compound & symmetry & case & method & result \\
\hline
La2RhCuZn4 & Amm2 & (100) surface, ending in LaCu over Zn and, on the other side, ending in Zn over Zn and LaRh & r²SCAN & mean surface energy 1.24 J/m²; mean tensile surface stress averaged over directions 0.3 N/m \\
CaFe2O4-type strontium yttrium oxide(100) surface & - & half a layer of Sr termination above O, from the bulk band edges & HSE & ionization potential 4.50 eV \\
PdV$_2$C(10$\bar{1}$1) surface & R$\bar{3}$m & half a layer of Pd termination above V & r²SCAN & outer atoms move out from slab middle (Pd) -0.24 Å \\
sodium aluminate(110) surface & Pna2$_1$ & NaO termination above Na, from the bulk band edges & HSE & ionization potential 6.62 eV \\